DFT results

amorphous Ga2O3, Ga atom (neighbours O at 1.88, 1.94, 2.08 and 2.31 Å; nearest metal Ga at 2.99 Å; 1.89 Å from the defect) with the most spin in its sphere at an O vacancy (charge +1; the missing O was bonded to 3 Ga; nearest metals Ga at 1.9 Å, Ga at 2.3 Å, Ga at 2.9 Å, Ga at 3.2 Å and Ga at 3.5 Å) / LAK on r²SCAN geometries (remark: a learned potential made the glass; this form is never the stable one in HSE06) / local s spin magnetization inside the PAW sphere 0.207 electrons / p component of the local spin magnetization in the PAW sphere 0.121 electrons / d-orbital spin population in the atom's PAW sphere -0.002 electrons